DFT results

- hydroxylated (101) face of α-cristobalite SiO2 with 4.9 OH nm⁻² present as single silanols, band of the O-H stretch of hydrogen-bonded OH bonded to Si (the higher in wavenumber of 2 such; one mode per cell) at the reacting site after the step Hf-O-H* + SiCl4 → Hf-O-SiCl3* + HCl (earlier: HfCl4 binds at O-H and loses Cl as HCl, then H2O replaces the grafted group's Cl with OH, releasing HCl (three times)), 1.6 nm² cell: rev-vdW-DF2 (remark: such values missed their lab check in r2SCAN+rVV10; the product may have lower forms) wave number (harmonic) 3340 cm-1
- (0001) surface of β-Si3N4 bearing 6.0 NH2 and 6.0 NH per square nanometer, band of the N-H stretch of hydrogen-bonded NH2 bonded to Si (one mode per cell) at the reacting site after the step N-H* + Hf(NEtMe)4 → N-Hf(NEtMe)3* + HNEtMe, 1.5 nm² cell: rev-vdW-DF2 (remark: such values missed their lab check in r2SCAN+rVV10; the product may have lower forms) wave number (harmonic) 3264 cm-1
- Si, carbon at an interstitial site complexed with hydrogen at an interstitial site, charge -1, C1 symmetry, local vibrational mode: the highest of 6, mainly a stretch of C-H: RPBE at r2SCAN's lattice harmonic vibrational frequency (64-site supercell, single k-point) 2835 cm-1
- pristine m-HfO2(-111) surface, band of the Mo-Cl stretch of Cl bonded to Mo (one mode per cell) at the reacting site after the step MoO2Cl2 → MoO2Cl* + Cl*, 1.3 nm² cell: r2SCAN+rVV10 (remark: such values missed their lab check in r2SCAN+rVV10; the product may have lower forms) wave number (harmonic) 414 cm-1
- otherwise H-covered Ge(110), band of the torsion of SiH bonded to Ge (mixed with the bend of H bonded to Ge and Si; one mode per cell) at the reacting site after the step SiH3* → SiH* + H2(g) (at two bonded surface atoms (Ge-SiH3 and Ge-H)), 1.4 nm² cell: rev-vdW-DF2 (remark: the product may have lower forms) wave number (harmonic) 419 cm-1
- Al2O3 (amorphous, surface OH: 7.2 nm⁻²), band of the bend of OH bonded to three Al (the higher in wavenumber of 2 such; one mode per cell), 1.1 nm² cell: r2SCAN+rVV10 (remark: such values missed their lab check in r2SCAN+rVV10; one small patch, and a learned potential made the glass) wave number (harmonic) 1409 cm-1, harmonic wavenumber ν̃ of the deuterated analogue (D instead of H) 1016 cm-1
- GaN, sulfur dopant on a nitrogen site complexed with a native nitrogen interstitial, charge 0, Cs symmetry, local vibrational mode: the 3rd highest of 4, an asymmetric Ga-S-Ga stretch, in a phonon gap: r2SCAN meta-GGA (remark: its lab check passed, but had no case like this) wave number within the harmonic approximation 524 cm-1, harmonic LVM frequency with the defect's S as S-34 instead of S-32 514 cm-1
- 4H-CSi (P6_3mc), boron dopant on a carbon site complexed with a native carbon interstitial, 4H polytype, charge -1, Cs symmetry, local vibrational mode: the 2nd highest of 3 found about its light atoms: HSE06 at r2SCAN's lattice wave number within the harmonic approximation 1072 cm-1
- monoclinic O2Zr, hydrogen at an interstitial site, charge +1, C1 symmetry, local vibrational mode: the 2nd highest of 2, a bend or wag of H across its bond to O: r2SCAN meta-GGA wave number within the harmonic approximation 931 cm-1, harmonic vibrational frequency with ¹⁸O substituted for ¹⁶O at an O site 0.98 Å from the defect H atom 928 cm-1